At the r2SCAN+rVV10 level, a surface Si atom (bonded to 3 Co and 2 Si, and to Cl and Mo of the adsorbate; 0.1 Å above the adsorbate-free surface's top heavy atom) beside intact adsorbed MoO2Cl2 on clean CoSi2(111) with the surface stacking sequence Si/Co/Si (surface coverage 0.91 nm⁻²) (remark: partly dissociated, with a bond stretched by over 18%) shows a shortest Si–Co bond of 2.19 Å, a distance from Si to its farthest bonded Co neighbor of 2.36 Å, a length of the shortest silicon–silicon bond of 2.58 Å, a d_max(Si–Si) of 2.59 Å, a distance from surface Si to the bonded Cl atom of the adsorbate of 2.15 Å and a distance from surface Si to the bonded Mo atom of the adsorbate of 2.57 Å.